According to DFT-LDA, a barium atom occupying a calcium lattice site in Ca2PtNi3 (space group R-3m, rhombohedral) (1 out of 8) (remark: doubtful: it includes the strain energy of another functional's geometry) has a ΔE_sub of 1.1 eV.

According to DFT-LDA, Ge substituting for As (site 1 of 4) in Ga7AlAs8 (space group Cmm2) (1 in 16) (remark: doubtful: it includes the strain energy of another functional's geometry) has a ΔE_sub of 1.0 eV.

According to HSE06 hybrid DFT, a magnesium atom occupying a niobium lattice site in fergusonite gadolinium orthoniobate (1 out of 4) has a ΔE_sub of 9.1 eV.

At the r2SCAN meta-GGA level, Bi substituting for S (site 3 of 3) in Cu3SbS4 (space group Pmn21) (1 in 16) shows a ΔE_sub of 1.5 eV.

According to r2SCAN meta-GGA, a nitrogen atom occupying an oxygen lattice site (2-fold site) in α-sodium trioxovanadate(V) (1 out of 24) has a ΔE_sub of 5.0 eV.

At the HSE06 hybrid DFT level, a rhodium atom occupying a platinum lattice site in Pt3In2 (space group P6_3/mmc, hexagonal) (1 out of 24) (remark: doubtful) shows a ΔE_sub of 0.5 eV.

At the HSE06 hybrid DFT level, an indium atom occupying a titanium lattice site (6-fold site) in titanium(II) oxide (space group P-62m, hexagonal) (1 out of 18) (remark: doubtful: it includes the strain energy of another functional's geometry) shows a ΔE_sub of 5.8 eV.

According to DFT (PBEsol), a gold atom occupying a germanium lattice site in Hf2Ge (space group I4/mcm, tetragonal) (1 out of 8) has a ΔE_sub of 1.5 eV.

At the MACE-MPA-0 (machine-learned potential) level, Cu substituting for Co in V6RuCo (space group Pm-3) (1 in 4) shows a ΔE_sub of 1.0 eV.

At the HSE06 hybrid DFT level, Li substituting for Zn in Rh3Zn (space group I4/mmm) (1 in 8) (remark: doubtful: it includes the strain energy of another functional's geometry) shows a ΔE_sub of 0.7 eV.

At the HSE06 hybrid DFT level, an iodine atom occupying a tellurium lattice site in Sc6CrTe2 (space group P-62m, hexagonal) (1 out of 6) shows a ΔE_sub of 1.7 eV.

According to DFT (PBEsol), a hydrogen atom occupying an oxygen lattice site (site 3 of 3) in distrontium stannate (space group P4_2/ncm, tetragonal) (1 out of 16) has a ΔE_sub of 4.9 eV.

According to HSE06 hybrid DFT, a zirconium atom occupying a zinc lattice site in ilmenite-type zinc metagermanate (space group R-3, rhombohedral) (1 out of 8) (remark: doubtful: it includes the strain energy of another functional's geometry) has a ΔE_sub of -1.8 eV.

At the r2SCAN meta-GGA level, a lanthanum atom occupying a strontium lattice site in SrMg2Au (space group Cmcm, orthorhombic) (1 out of 8) shows a ΔE_sub of -0.1 eV.

At the DFT (PBEsol) level, a mercury atom occupying a zinc lattice site (next to 12 Zn) in TaZn7 (space group Fm-3m, cubic) (1 out of 28) shows a ΔE_sub of 0.4 eV.

At the DFT-LDA level, a phosphorus atom occupying a selenium lattice site (site 1 of 2) in Hg2Zn2SeTe3 (space group Pm, monoclinic) (1 out of 4) (remark: doubtful: it includes the strain energy of another functional's geometry) shows a ΔE_sub of 0.9 eV.

According to DFT-LDA, Hg substituting for Ga in In3GaP3As (space group Amm2) (1 in 4) (remark: doubtful: it includes the strain energy of another functional's geometry) has a ΔE_sub of 1.4 eV.

At the r²SCAN-L level, an indium atom occupying an aluminum lattice site in Y2Cu4AlGe3 (space group P-4m2, tetragonal) (1 out of 4) (remark: doubtful: it includes the strain energy of another functional's geometry) shows a ΔE_sub of 0.7 eV.

At the r²SCAN+SOC level, an aluminum atom occupying a silicon lattice site (site 2 of 2) in CaZrIr4Si4 (space group P4/mmm, tetragonal) (1 out of 16) shows a ΔE_sub of 0.5 eV.

According to HSE06 hybrid DFT, an antimony atom occupying a lead lattice site (6-fold site) in shandite-type Pd3Pb2Se2 (1 out of 8) (remark: doubtful: it includes the strain energy of another functional's geometry) has a ΔE_sub of 0.5 eV.

At the DFT (PBEsol) level, Ga substituting for Sn (site 1 of 5) in Sn5Ge2Si5 (space group P1) (1 in 10) shows a ΔE_sub of -0.2 eV.

According to DFT (PBEsol), an yttrium atom occupying a platinum lattice site in half-Heusler TiPtGe (space group F-43m, cubic) (1 out of 8) has a ΔE_sub of 6.2 eV.

At the DFT (PBEsol) level, a manganese atom occupying an iridium lattice site (4-fold site) in Ca2Ir3PtSi4 (space group C222, orthorhombic) (1 out of 9) shows a ΔE_sub of 1.2 eV.

At the mBEEF level, a bismuth atom occupying a tin lattice site in RhSn2 (space group I4/mcm, tetragonal) (1 out of 16) (remark: doubtful: it includes the strain energy of another functional's geometry) shows a ΔE_sub of 0.7 eV.

According to PET-OMat-S (machine-learned potential), In substituting for Zn (site 1 of 2) in Zn2SnSiAs4 (space group I-4) (1 in 8) has a ΔE_sub of 0.5 eV.

According to r2SCAN meta-GGA, a rhenium atom occupying a copper lattice site in delafossite copper(I) aluminate (space group R-3m, rhombohedral) (1 out of 16) has a ΔE_sub of 3.4 eV.

At the DFT (PBEsol) level, an antimony atom occupying a tellurium lattice site (site 1 of 5) in Pb7HgTe8 (space group Pmmm, orthorhombic) (1 out of 16) shows a ΔE_sub of 1.2 eV.

At the r2SCAN meta-GGA level, a cadmium atom occupying a silver lattice site in Pd5AgSi (space group P4/mmm, tetragonal) (1 out of 4) shows a ΔE_sub of -1.0 eV.

At the PET-OMat-S (machine-learned potential) level, Ge substituting for Ga (site 5 of 6) in InGa6P2As5 (space group Imm2) (1 in 12) shows a ΔE_sub of 1.1 eV.

According to r2SCAN meta-GGA, a rhenium atom occupying a scandium lattice site in B1 scandium mononitride (1 out of 16) (remark: doubtful) has a ΔE_sub of 4.5 eV.

According to r2SCAN meta-GGA, a tin atom occupying an aluminum lattice site in Mg3Zn8Al (space group R3m, rhombohedral) (1 out of 4) has a ΔE_sub of 0.3 eV.

At the DFT-LDA level, In substituting for Si (site 2 of 4) in HfTi4Mo3Si8 (space group Pmm2) (1 in 16) (remark: doubtful: it includes the strain energy of another functional's geometry) shows a ΔE_sub of 1.3 eV.